DFT results

PBEsol on HSE06 geometries gives a nearest-neighbor Zn_Al–Va_Al pair in wurtzite aluminium nitride (P6₃mc) (q = 0, S = 1, approx. Cs point group) (remark: the ground state is unsure; may be spin-contaminated) a combined contribution of all aluminum atoms to the net spin magnetisation of 0.04 electrons, a combined contribution of all nitrogen atoms to the net spin magnetisation of 1.98 electrons and a combined contribution of all zinc atoms to the net spin magnetisation of -0.03 electrons.
DD-PBE0 on HSE06 geometries gives a nearest-neighbor Y_Al–Y_Al pair in α-aluminium oxide (q = +2, S = 1, approximate C1 symmetry) a combined contribution of all aluminum atoms to the net spin magnetisation of -0.04 electrons, a combined contribution of all oxygen atoms to the net spin magnetisation of 2.03 electrons and a combined contribution of all yttrium atoms to the net spin magnetisation of 0.01 electrons.